First-principles data

Within DFT-r2SCAN, La3Ru8P8 [P4/mmm] is found to have a mean Bader charge (La) of 1.66 e, a mean Bader charge (Ru) of -0.14 e and a mean Bader charge (P) of -0.48 e.